First-principles data

r2SCAN+rVV10 run on KNbO2 (P63/mmc) finished: calculated smallest valence-to-conduction band separation at the same k-point = 1.72 eV